First-principles data

| compound | case | theory | remark | area share of the (110) faces [%] | area share of the (111) faces [%] | area share of the (100) faces [%] | area share of the (001) faces [%] | area share of the (010) faces [%] | area share of the (011) faces [%] |
|---|---|---|---|---|---|---|---|---|---|
| the Wulff shape of non-polar orthorhombic (Pbcn) HfO2 | with water at a chemical potential of -1.5 eV from a free molecule's energy at 0 K, built from the faces (001), (010), (011), (100), (101), (110), (111) | r2SCAN+rVV10 | not checked against measurements | 28 | 57 | 2 | 9 | 4 | 0.0 |